Computed values

We ran r2SCAN+rVV10 on a freestanding (001)-oriented HfO2 thin film 6 cation layers thick, cut from the ferroelectric orthorhombic Pca2_1 phase (polar axis c, at +1.5% biaxial strain, bare, faces named by its polarization as cut) (remark: not checked against measurements) and found that its in-plane stress along the cell's 5.09 Å edge (of the equally strained bulk crystal, positive if tensile) is 7.26 GPa, its in-plane stress perpendicular to the cell's 5.09 Å edge (of the equally strained bulk crystal, positive if tensile) is 7.00 GPa and its in-plane shear stress magnitude along the cell's 5.09 Å edge (of the equally strained bulk crystal) is 0.02 GPa.